First-principles data

Task: estimate the scalar-relativistic r2SCAN result for an isolated Mn⁰–In⁰ atom pair (lowest electronic state found, relative to the separated-atom limit) (remark: not checked against measurements).
Answer: interatomic potential at 0.7 Å 595.6 eV, interatomic potential at 0.8 Å 359.6 eV, interatomic potential at 0.9 Å 230.0 eV, interatomic potential at 1 Å 151.4 eV, interatomic potential at 1.1 Å 100.5 eV and interatomic potential at 1.2 Å 67.17 eV

Task: estimate the scalar-relativistic PBE0 result for an isolated He⁰–Ir⁰ atom pair (lowest electronic state found, relative to the separated-atom limit) (remark: not checked against measurements).
Answer: interatomic potential at 0.35 Å 694.6 eV, interatomic potential at 0.4 Å 489.6 eV, interatomic potential at 0.45 Å 351.1 eV and interatomic potential at 0.5 Å 255.6 eV

Task: estimate the scalar-relativistic PBE0 result for an isolated V⁰–Y⁰ atom pair (lowest electronic state found, relative to the separated-atom limit) (remark: not checked against measurements).
Answer: interatomic potential at 0.6 Å 867.8 eV, interatomic potential at 0.7 Å 517.4 eV, interatomic potential at 0.8 Å 308.1 eV, interatomic potential at 0.9 Å 185.8 eV, interatomic potential at 1 Å 116.5 eV and interatomic potential at 1.1 Å 72.65 eV

Task: estimate the scalar-relativistic Hartree-Fock result for an isolated Mn⁰–Ir⁰ atom pair (lowest electronic state found, relative to the separated-atom limit) (remark: not checked against measurements).
Answer: interatomic potential at 0.3 Å 10576.0 eV, interatomic potential at 0.35 Å 7021.9 eV, interatomic potential at 0.4 Å 4760.5 eV, interatomic potential at 0.45 Å 3328.3 eV, interatomic potential at 0.5 Å 2394.1 eV and interatomic potential at 0.6 Å 1302.8 eV

Q: What does scalar-relativistic Hartree-Fock give for an isolated Sb⁰–Hg⁰ atom pair (lowest electronic state found, relative to the separated-atom limit) (remark: not checked against measurements)?
A: The interatomic potential at 0.4 Å is 8805.1 eV, the interatomic potential at 0.45 Å is 6160.7 eV, the interatomic potential at 0.5 Å is 4468.3 eV, the interatomic potential at 0.6 Å is 2520.5 eV, the interatomic potential at 0.7 Å is 1467.1 eV and the interatomic potential at 0.8 Å is 880.3 eV.

Q: What does scalar-relativistic Hartree-Fock give for an isolated Si⁰–Se⁰ atom pair (lowest electronic state found, relative to the separated-atom limit) (remark: not checked against measurements)?
A: The interatomic potential at 0.5 Å is 974.5 eV, the interatomic potential at 0.6 Å is 555.1 eV, the interatomic potential at 0.7 Å is 320.2 eV, the interatomic potential at 0.8 Å is 195.8 eV, the interatomic potential at 0.9 Å is 126.3 eV and the interatomic potential at 1 Å is 84.13 eV.

Task: estimate the scalar-relativistic ωB97M-V result for an isolated Co⁰–Hg⁰ atom pair (lowest electronic state found, relative to the separated-atom limit) (remark: not checked against measurements).
Answer: interatomic potential at 1.4 Å 32.92 eV, interatomic potential at 1.5 Å 21.92 eV, interatomic potential at 1.6 Å 14.34 eV, interatomic potential at 1.8 Å 6.099 eV, interatomic potential at 2 Å 2.400 eV and interatomic potential at 2.2 Å 0.873 eV

Task: estimate the scalar-relativistic MP2 result for an isolated He⁰–W⁰ atom pair (lowest electronic state found, relative to the separated-atom limit) (remark: not checked against measurements).
Answer: interatomic potential at 0.1 Å 9148.0 eV, interatomic potential at 0.125 Å 6256.5 eV, interatomic potential at 0.15 Å 4474.5 eV, interatomic potential at 0.2 Å 2480.2 eV, interatomic potential at 0.25 Å 1501.9 eV and interatomic potential at 0.3 Å 978.7 eV

Task: estimate the scalar-relativistic MP2 result for an isolated Cl⁰–Re⁰ atom pair (lowest electronic state found, relative to the separated-atom limit) (remark: not checked against measurements).
Answer: interatomic potential at 0.4 Å 3439.9 eV, interatomic potential at 0.45 Å 2421.0 eV, interatomic potential at 0.5 Å 1736.7 eV, interatomic potential at 0.6 Å 956.2 eV, interatomic potential at 0.7 Å 565.0 eV and interatomic potential at 0.8 Å 342.8 eV

Q: What does scalar-relativistic PBE0 give for an isolated Ne⁰–Ba⁰ atom pair (lowest electronic state found, relative to the separated-atom limit) (remark: not checked against measurements; the basis may hold a barely bound electron too tightly)?
A: The interatomic potential at 0.35 Å is 2792.2 eV.

Q: What does scalar-relativistic MP2 give for an isolated Si⁰–P⁰ atom pair (lowest electronic state found, relative to the separated-atom limit) (remark: not checked against measurements)?
A: The interatomic potential at 1.5 Å is 2.903 eV, the interatomic potential at 1.6 Å is -0.125 eV and the interatomic potential at 1.8 Å is -2.983 eV.

Task: estimate the scalar-relativistic MP2 result for an isolated Li⁰–Se⁰ atom pair (lowest electronic state found, relative to the separated-atom limit) (remark: not checked against measurements).
Answer: interatomic potential at 1.4 Å 3.632 eV, interatomic potential at 1.5 Å 1.617 eV, interatomic potential at 1.6 Å 0.213 eV, interatomic potential at 1.8 Å -1.560 eV and interatomic potential at 2 Å -2.508 eV

Q: What does scalar-relativistic ωB97M-V give for an isolated V⁰–Pt⁰ atom pair (lowest electronic state found, relative to the separated-atom limit) (remark: not checked against measurements; lacks spin-orbit coupling, which matters here)?
A: The interatomic potential at 1.6 Å is 3.832 eV, the interatomic potential at 1.8 Å is -0.983 eV and the interatomic potential at 2 Å is -2.675 eV.

Q: What does scalar-relativistic PBE0 give for an isolated B⁰–Ta⁰ atom pair (lowest electronic state found, relative to the separated-atom limit) (remark: not checked against measurements)?
A: The interatomic potential at 0.45 Å is 780.9 eV, the interatomic potential at 0.5 Å is 568.3 eV and the interatomic potential at 0.6 Å is 318.6 eV.

Task: estimate the scalar-relativistic MP2 result for an isolated P⁰–Sb⁰ atom pair (lowest electronic state found, relative to the separated-atom limit) (remark: not checked against measurements).
Answer: interatomic potential at 1.3 Å 36.58 eV, interatomic potential at 1.4 Å 23.27 eV, interatomic potential at 1.5 Å 13.86 eV, interatomic potential at 1.6 Å 7.312 eV, interatomic potential at 1.8 Å -0.008 eV and interatomic potential at 2 Å -2.844 eV

Task: estimate the scalar-relativistic LDA result for an isolated Ge⁰–Ta⁰ atom pair (lowest electronic state found, relative to the separated-atom limit) (remark: not checked against measurements).
Answer: interatomic potential at 0.35 Å 8095.2 eV, interatomic potential at 0.4 Å 5471.1 eV, interatomic potential at 0.45 Å 3833.4 eV, interatomic potential at 0.5 Å 2754.3 eV, interatomic potential at 0.6 Å 1460.3 eV and interatomic potential at 0.7 Å 797.1 eV